We ran r²SCAN+rVV10//rev-vdW-DF2 on H abstraction from H2O* to give OH* and H* on Mo(110) bearing 1.7 PhEt per nm² (1.75 nm² cell, PhEt: ethylbenzene) (remark: the same calculation in rev-vdW-DF2 missed its lab check on clean surfaces' barriers; the search may have missed a lower arrangement of the layer) and found that its energy barrier for the surface reaction from the adsorbed initial state is 0.48 eV and its activation barrier for the back reaction starting from separately adsorbed products is 2.00 eV.

When the reaction Rh(EtCp)(cod)* → Rh(cod)* + (EtCp)* on Rh(111) precovered with 10.2 H per nm² (1.57 nm² cell, cod: 1,5-cyclooctadiene) is calculated with RPBE//rev-vdW-DF2 (remark: the path may rise further; only an estimate, as no saddle converged; the reactant is unbound in this method, so this means little), the energy barrier for the surface reaction from the adsorbed initial state is 0.68 eV.

When Al(Me-amd)(C2H5)2* dissociation into Al(Me-amd)(C2H5)* and C2H5* on Al/Ru-terminated RuAl(110) (Me-amd: N,N'-dimethylacetamidinate) is calculated with rev-vdW-DF2 (remark: this method missed its lab check), the energy barrier for the surface reaction from the adsorbed initial state is 0.37 eV and the transition-state energy referenced to the vapor-phase reactant is -2.01 eV.

When the reaction Ru(PhEt)(chd)* → Ru(chd)* + PhEt* on Ru(10-15) precovered with 11.8 H per nm² (1.69 nm² cell, PhEt: ethylbenzene, chd: 1,3-cyclohexadiene) is calculated with RPBE//rev-vdW-DF2 (remark: an adsorbate's ring lies on the surface, and has nearly left its metal; the barrier may be too high, as the path starts above the reactants' lowest state), the energy barrier for the surface reaction from the adsorbed initial state is 0.35 eV.